DFT results

compound  space group  system  theory  result
tetragonal CaMgLa₂(110)  P4mm  5.2 Å slab  DFT-r2SCAN  surface energy 0.65 J/m²
RuRhPtAl3  Amm2  neutral Al vacancy (next to 6 Al, 2 Pt, 4 Rh and 2 Ru), 24-atom cell  r2SCAN-L  DOS near E_F (about ±0.4 eV) 0.235 states/eV per atom